First-principles data

| compound | space group | theory | result |
|---|---|---|---|
| MoO5Te | P2_1/c | r2SCAN+rVV10 | B/G 2.67; speed of sound (longitudinal) 3.31 km/s; shear-wave speed cs 1.65 km/s; mean acoustic wave velocity 1.86 km/s; T_Debye 232 K; minimal lattice thermal conductivity (k_min) 0.65 W/mK |
| Cu2KH3 | Cmcm | r²SCAN | hole effective mass along c 0.54 m_e; effective mass of holes in the a direction 2.9 m_e; b-axis hole mass mh,b 5.2 m_e |